HSE06 predicts that cubic GaAuLaSr (F-43m) has a lowest optical-branch frequency at the BZ center (negative for an imaginary mode) of 51.20 cm⁻¹.

rev-vdW-DF2 gives orthorhombic HfCdAg2Se2Te2 (Fmm2) (remark: doubtful: it includes the strain energy of another functional's geometry) an E_form of -0.40 eV atom⁻¹.

LDA gives tetragonal ZnAg2GeSe4 (I-4) (remark: doubtful: the gap is so narrow that the bands may be crossed or inverted) a calculated smallest valence-to-conduction band gap at the same k-point of 0.076 eV.

PET-OMat-S (machine-learned potential) predicts that orthorhombic Lu3SeP2 (Immm) has a compression modulus of 91 GPa.